Compound, System, Theory, Remark, Breaking Mo-Cl bond distance at the TS [Å], Magnitude of the imaginary frequency at the transition state in the rigid-slab approximation [cm⁻¹], net adsorbate charge at the transition state from Bader analysis [e], Zero-point vibrational energy correction to the forward reaction barrier [eV]
the reaction MoCl4* → MoCl3* + Cl* on Si-terminated Mo3Si(110) precovered with 7.4 Cl per nm², 1.35 nm² cell, rev-vdW-DF2, "the layer rearranges into a higher form than its reference, and a lower one may exist", 2.42, 31, -0.91, 0.00